Calculated properties

Ag2CuSnS4 (space group I-42m)
functional: r2SCAN+rVV10
compression modulus: 69 GPa